According to r2SCAN on r2SCAN+rVV10 geometries, a free-standing (112) film of 8 cation layers cut from tetragonal (P42/nmc) Hf0.5Zr0.5O2 (indexed on a 3.6 × 3.6 × 5.2 Å cell, Hf and Zr in alternate planes, with 3 × (O replaced by 2 F) on each face per 37 Å² cell) (remark: not checked against measurements; the film left that phase as it relaxed, and what it became depends on the search; rough, as the bare film leaves this phase) has a reaction energy ΔEr of the pristine film with HF, releasing H2O, per O replaced by 2 F (negative if favourable) of -2.184 eV.
According to PBEsol on r2SCAN+rVV10 geometries, a free-standing HfO2 slab (parent phase: polar orthorhombic Pca21, orientation: (100), cation layers: 2) (polarization along c, fluorine substituted for oxygen 2:1 on both surfaces, 2 O replaced per surface per 25 Å² cell) (remark: not checked against measurements; rough, as the bare film leaves this phase) has a reaction energy ΔEr of the pristine film with HF, releasing H2O, per O replaced by 2 F (negative if favourable) of -1.911 eV.